We ran DFT-PBEsol on PtPdTe2Se2 in Pm and found that its DOS near E$_{F}$ (about ±0.4 eV) is 0.387 states/eV per atom.

We ran DFT-PBE on Li$_{4}$AgNa$_{3}$S$_{4}$ in P$\bar{4}$3m and found that its calculated density is 2.373 g/cc, its average nearest-neighbor distance is 2.655 angstrom, its a is 6.153 angstrom, its mean Na–neighbor distance (4 nearest neighbors) is 2.673 angstrom and its mean Ag–neighbor distance (4 nearest neighbors) is 2.637 angstrom.